## chalcopyrite ZnSiP2 [I-42d]
PBE0@PBE results
calculated minimum direct energy gap: 2.600 eV
experiment: smallest direct gap = 2.96 eV (300 K, electroreflectance)